low-density amorphous structure of InGaZnO4 at 4.75 grams per cubic centimetre, O atom (neighbours Ga at 1.81 Å (which has 4 O), Ga at 1.89 Å (4 O), Zn at 2.04 Å (4 O)), melt-quench model no. 4, without defects by HSE06 ΔSCF on r²SCAN geometries (remark: not checked against measurements; a learned potential made the glass) => O 1s chemical shift in binding energy, referenced to the average of all O sites in the defect-free film -0.24 eV